{"compound": "WAs2", "space_group": "C2/m", "method": "RPA@r2SCAN", "heat of formation [eV/atom]": 0.5}
{"compound": "CaMgOS", "space_group": "P6_3mc", "method": "RPA@r2SCAN", "remark": "doubtful: it includes the strain energy of another functional's geometry", "heat of formation [eV/atom]": -2.6}
{"compound": "ScSe3", "space_group": "Cmcm", "method": "r2SCAN+D3(BJ)", "heat of formation [eV/atom]": -1.2}
{"compound": "In7As3Bi4", "space_group": "R3m", "method": "DFT (PBEsol)", "heat of formation [eV/atom]": 0.0}
{"compound": "Sc2Cu11AuIn2", "space_group": "I4/mmm", "method": "PET-OMat-S (machine-learned potential)", "heat of formation [eV/atom]": -0.1}
{"compound": "CsTaBr6", "space_group": "R-3", "method": "MS-PBEl", "heat of formation [eV/atom]": -1.2}
{"compound": "EuPd5", "space_group": "F-43m", "method": "PET-OMat-S (machine-learned potential)", "heat of formation [eV/atom]": -0.4}
{"compound": "TiAg6Al", "space_group": "Pmm2", "method": "DFT (PBEsol)", "heat of formation [eV/atom]": 0.0}
{"compound": "YNi3Si2", "space_group": "P6/mmm", "method": "BEEF-vdW", "heat of formation [eV/atom]": -0.7}
{"compound": "YPtPO", "space_group": "P4/nmm", "method": "SevenNet-0 (machine-learned potential)", "remark": "doubtful: it relaxed to a cell whose proportions differ from the given one's by over 8%", "heat of formation [eV/atom]": -1.8}
{"compound": "ordered Ca2Sn0.75Ge0.25P2", "space_group": "P1", "method": "vdW-DF", "remark": "doubtful: it includes the strain energy of another functional's geometry", "heat of formation [eV/atom]": -0.9}
{"compound": "Sr2Zn3Ga4Sn", "space_group": "P-4m2", "method": "WC", "remark": "doubtful: it includes the strain energy of another functional's geometry", "heat of formation [eV/atom]": -0.4}